Computed values

Calculations on MgAlCH [P4/mmm] with DFT (r2SCAN) (remark: without LO-TO splitting) yield a highest optical phonon frequency at Γ of 925 1/cm.